Simulation summary

wurtzite ZnO, -0.8% biaxial strain in the (10-10) plane | Tersoff (force field) | strain-induced change in total energy: 0.897 meV atom⁻¹ | mean in-plane stress σ_∥ (positive = tensile): -1.504 GPa
GeSi2 (space group #74), +1% uniaxial strain along [010], other dimensions held | DFT (LDA) | strain-induced change in total energy: 1.085 meV atom⁻¹ | σ (uniaxial, tension positive): 1.731 GPa
sphalerite-type CdSe, -1.2% biaxial strain in the (110) plane | DFT (PBEsol) | strain-induced change in total energy: 1.973 meV atom⁻¹ | mean in-plane stress σ_∥ (positive = tensile): -0.909 GPa
zinc blende AlN, +1.5% uniaxial strain along [111] | PET-OMat-S (machine-learned potential) | strain-induced change in total energy: 2.944 meV atom⁻¹ | σ (uniaxial, tension positive): 5.955 GPa
Sn2ZrS3Se3 (space group #156), +1% biaxial strain in the (0001) plane | PET-OMat-S+D3(BJ) (machine-learned potential) | strain-induced change in total energy: 1.946 meV atom⁻¹ | mean in-plane stress σ_∥ (positive = tensile): 1.259 GPa
TlMgRbF4 (space group #107), +2.4% biaxial strain in the (001) plane | r2SCAN+D4 | strain-induced change in total energy: 5.710 meV atom⁻¹ | mean in-plane stress σ_∥ (positive = tensile): 2.241 GPa
SrCO3 (space group #160), +1.5% uniaxial strain along [0001] | DFT (r2SCAN) | strain-induced change in total energy: 0.167 meV atom⁻¹ | σ (uniaxial, tension positive): 0.626 GPa
AlIn2AsSb2 (space group #119), +4.5% biaxial strain in the (001) plane | DFT (r2SCAN) | strain-induced change in total energy: 26.95 meV atom⁻¹ | mean in-plane stress σ_∥ (positive = tensile): 2.955 GPa
Rb2PdS2 (space group Immm), +0.5% uniaxial strain along [100] | r2SCAN+SOC | strain-induced change in total energy: 0.189 meV atom⁻¹ | σ (uniaxial, tension positive): 0.458 GPa
SiC (space group C2/m), -2.4% uniaxial strain along [100] | DFT (PBEsol) | strain-induced change in total energy: 7.982 meV atom⁻¹ | σ (uniaxial, tension positive): -9.875 GPa
Al2InN3 (space group #44), +1% biaxial strain in the (010) plane | vdW-DF-cx | strain-induced change in total energy: 2.588 meV atom⁻¹ | mean in-plane stress σ_∥ (positive = tensile): 3.555 GPa
BeHg3S4 (space group I-42m), +1% biaxial strain in the (001) plane | DFT (PBEsol) | strain-induced change in total energy: 0.884 meV atom⁻¹ | mean in-plane stress σ_∥ (positive = tensile): 0.644 GPa
BiIn2SbS6 (space group #31), +1.5% biaxial strain in the (100) plane | MACE-MPA-0 (machine-learned potential) | strain-induced change in total energy: 1.350 meV atom⁻¹ | mean in-plane stress σ_∥ (positive = tensile): 0.528 GPa
SnSr2O4 (space group #64), -3% biaxial strain in the (100) plane, other dimensions held | DFT (r2SCAN) | strain-induced change in total energy: 28.06 meV atom⁻¹ | mean in-plane stress σ_∥ (positive = tensile): -10.89 GPa
Hg4CdMg2S7 (space group #160), +0.5% biaxial strain in the (0001) plane | DFT (PBEsol) | strain-induced change in total energy: 0.375 meV atom⁻¹ | mean in-plane stress σ_∥ (positive = tensile): 0.491 GPa
alpha-quartz SiO2 (space group P3221), +2% biaxial strain in the (0001) plane, other dimensions held | DFT (r2SCAN) | strain-induced change in total energy: 2.767 meV atom⁻¹ | mean in-plane stress σ_∥ (positive = tensile): 1.697 GPa
ordered Cs0.5Rb0.5AlS2 (space group #5), -2% uniaxial strain along [010] | MS0 | strain-induced change in total energy: 0.820 meV atom⁻¹ | σ (uniaxial, tension positive): -0.390 GPa
Ge13C (space group #119), -1% biaxial strain in the (001) plane | PET-OMAD-S (machine-learned potential) | strain-induced change in total energy: 1.595 meV atom⁻¹ | mean in-plane stress σ_∥ (positive = tensile): -1.249 GPa
CaO2 (space group #33), -3% biaxial strain in the (001) plane | DFT (PBEsol) | strain-induced change in total energy: 11.75 meV atom⁻¹ | mean in-plane stress σ_∥ (positive = tensile): -5.206 GPa
Ag7Ir (space group #225), +3% biaxial strain in the (001) plane, other dimensions held | CHGNet 0.3.0 (machine-learned potential) | strain-induced change in total energy: 20.85 meV atom⁻¹ | mean in-plane stress σ_∥ (positive = tensile): 5.781 GPa
Ga4AlSb5 (space group Imm2), +4.5% shear strain between [001] and [010] | DFT (PBEsol) | strain-induced change in total energy: 7.009 meV atom⁻¹ | shear stress component: 1.731 GPa
BeO2 (space group Pa-3), +2% biaxial strain in the (001) plane, other dimensions held | PET-OMAD-S (machine-learned potential) | strain-induced change in total energy: 6.918 meV atom⁻¹ | mean in-plane stress σ_∥ (positive = tensile): 8.336 GPa
wurtzite MgTe, -1% uniaxial strain along [11-20] | DFT (PBEsol) | strain-induced change in total energy: 0.336 meV atom⁻¹ | σ (uniaxial, tension positive): -0.324 GPa
ordered Na0.5Li0.5AuPbTe2 (space group #3), -3% uniaxial strain along [100] | PET-OMat-S (machine-learned potential) | strain-induced change in total energy: 2.168 meV atom⁻¹ | σ (uniaxial, tension positive): -0.680 GPa
bct Si (space group #139), +0.75% uniaxial strain along [001] | CHGNet 0.3.0 (machine-learned potential) | strain-induced change in total energy: 0.468 meV atom⁻¹ | σ (uniaxial, tension positive): 0.870 GPa
InAl3P2As2 (space group R3m), +2% biaxial strain in the (0001) plane | GFN1-xTB (tight binding) | strain-induced change in total energy: 6.836 meV atom⁻¹ | mean in-plane stress σ_∥ (positive = tensile): 2.379 GPa
wurtzite-derived Mg2SbN3, -0.8% uniaxial strain along [001] | PET-OMat-S (machine-learned potential) | strain-induced change in total energy: 0.401 meV atom⁻¹ | σ (uniaxial, tension positive): -1.163 GPa
Al3PSb2 (space group #119), -1% biaxial strain in the (110) plane | DFT (r2SCAN) | strain-induced change in total energy: 1.698 meV atom⁻¹ | mean in-plane stress σ_∥ (positive = tensile): -1.052 GPa
rock salt InN (space group #225), +1% uniaxial strain along [111] | DFT (LDA) | strain-induced change in total energy: 1.147 meV atom⁻¹ | σ (uniaxial, tension positive): 3.157 GPa
Si7C (space group Pmm2), -1.6% uniaxial strain along [100] | MEAM (force field) | strain-induced change in total energy: 2.305 meV atom⁻¹ | σ (uniaxial, tension positive): -2.606 GPa
Si2GeSn (space group Cm), -1.5% uniaxial strain along [010] | DFT (r2SCAN) | strain-induced change in total energy: 2.097 meV atom⁻¹ | σ (uniaxial, tension positive): -1.831 GPa
L12 NiPt3 (space group #221), +2.25% shear strain between [110] and [001] | hybrid DFT (HSE06) (remark: doubtful: the cells may be in different spin or electronic states, so their differences needn't come from the stated change) | strain-induced change in total energy: -123.4 meV atom⁻¹